Simulation summary

At the HSE06 level, a (100)-oriented surface of CoIrCaSi2 in I-4m2, tetragonal (d_slab = 5.9 Å) shows a work function of 4.23 eV.
According to PBEsol, a (100)-oriented surface of Ir2YP2 in P4/nmm, tetragonal (d_slab = 4.1 Å) has a work function of 4.42 eV.
At the PBEsol level, the (100) surface of Y3GeTe2 in Immm (6.3 Å film) shows a work function of 3.36 eV.
At the HSEsol level, a (001)-oriented surface of PdLa2As in Cmcm, orthorhombic (d_slab = 8.7 Å) shows a work function of 2.96 eV.
According to MGGAC, a (110)-oriented surface of Ti2Se in C2/m, monoclinic (d_slab = 9.8 Å) has a work function of 3.51 eV.
At the HISS level, a (001)-oriented surface of Sn6Fe4Mg in I-42m, tetragonal (d_slab = 9.5 Å) shows a work function of 4.48 eV.
According to PBEsol, the (110) surface of RhPd5 in P4/mmm (5.8 Å film) has a work function of 5.18 eV.
According to rMS-RPBEl, a (100)-oriented surface of NiCoBaP2 in I-4m2, tetragonal (d_slab = 7.6 Å) has a work function of 3.41 eV.